Calculated properties

- hydroxylated α-cristobalite SiO2(101) (4.9 OH/nm², single silanols), etch step (*O)3SiH + HF(g) + H2O(g) → (*O)2SiHF + *OH + H2O(g) (HF breaking the Si-O back bond, with H2O as the proton's relay), cell area 1.63 nm²: transition-state theory on HSE06-D3(BJ)//r2SCAN+rVV10 with a CCSD(T) cluster correction (remark: r2SCAN+rVV10 missed its lab check on barriers; the products lie above the transition state) log₁₀ of the surface reaction rate constant k (s⁻¹) from the adsorbed state at 25 °C -9.9, log₁₀ of the surface reaction rate constant k (s⁻¹) from the adsorbed state at 250 °C -0.8, log₁₀ of the surface reaction rate constant k (s⁻¹) from the adsorbed state at 600 °C 4.1
- rebonded SB-stepped Si(001)-2×1 surface (otherwise bare), reaction H* + H* → H2(g) (recombinative desorption) at the two atoms of the upper terrace's last dimer (Si-H and Si-H), 4.73 nm² supercell: transition-state theory on RPBE//r2SCAN+rVV10 (remark: r2SCAN+rVV10 missed its lab check on barriers; the steps were kept buckled, though a level form with spins is lower in some methods) base-10 logarithm of the barrier-crossing rate constant in s⁻¹ at 400 °C -2.9, base-10 logarithm of the barrier-crossing rate constant in s⁻¹ at 600 °C 0.9, base-10 logarithm of the barrier-crossing rate constant in s⁻¹ at 800 °C 3.3, base-10 logarithm of the barrier-crossing rate constant in s⁻¹ at 1000 °C 4.9
- otherwise bare Si(001)-(2×1), reaction CH3* + H* → CH4(g) (recombinative desorption) at neighbouring atoms of two dimers in one row (Ge-CH3 and Ge-H), 2.36 nm² supercell: transition-state theory on rev-vdW-DF2//r2SCAN+rVV10 (remark: r2SCAN+rVV10 missed its lab check on barriers; the reference surface relaxed to a lower form) base-10 logarithm of the barrier-crossing rate constant in s⁻¹ at 400 °C -0.9, base-10 logarithm of the barrier-crossing rate constant in s⁻¹ at 600 °C 2.3, base-10 logarithm of the barrier-crossing rate constant in s⁻¹ at 800 °C 4.3, base-10 logarithm of the barrier-crossing rate constant in s⁻¹ at 1000 °C 5.7